## hexagonal YSi2 (10-11)/hexagonal Ta2GaC (0001)
r²SCAN+rVV10 results
work of separation (WoS): 3.76 J/m^2
shortest nearest-neighbour distance across the interface: 2.55 angstrom
contact potential difference Φ(YSi2) − Φ(Ta2GaC): -0.965 eV

## cubic CoSi2 (111)/cubic MgAg (110)
r²SCAN+rVV10 results
work of separation (WoS): 2.30 J/m^2
shortest nearest-neighbour distance across the interface: 2.48 angstrom
contact potential difference Φ(CoSi2) − Φ(MgAg): 1.03 eV

## cubic Pt (111)/cubic VH2 (111)
r²SCAN+rVV10 results
work of separation (WoS): 3.29 J/m^2
shortest nearest-neighbour distance across the interface: 1.84 angstrom
contact potential difference Φ(Pt) − Φ(VH2): 1.24 eV

## rhombohedral Pt3Te4 (0001)/cubic VN (100)
r²SCAN+rVV10 results
work of separation (WoS): 0.851 J/m^2
shortest nearest-neighbour distance across the interface: 2.87 angstrom
contact potential difference Φ(Pt3Te4) − Φ(VN): 1.04 eV

## cubic Cu3TaS4 (110)/cubic Si (110), fit 3
r²SCAN+rVV10 results
work of separation (WoS): 1.26 J/m^2
shortest nearest-neighbour distance across the interface: 2.21 angstrom
potential step due to the interface dipole: -0.461 eV

## orthorhombic Ru2Si (001)/W (110) (Im-3m), fit 2
r²SCAN+rVV10 results
work of separation (WoS): 5.00 J/m^2
shortest nearest-neighbour distance across the interface: 2.35 angstrom
contact potential difference Φ(Ru2Si) − Φ(W): -0.341 eV

## cubic ZrN (100)/orthorhombic Cu3PSe4 (110)
r²SCAN+rVV10 results
remark: this method failed a lab check: work of separation
work of separation (WoS): 1.09 J/m^2

## Bi (0001) on top of LaPO4 (001)
r²SCAN+rVV10 results
remark: this method failed a lab check: a work of adhesion's change between two substrates
interfacial cleavage energy: 0.300 J/m^2
effective work of adhesion min(W_sep, 2γ_metal): 0.304 J/m^2
contact angle: 91.3 °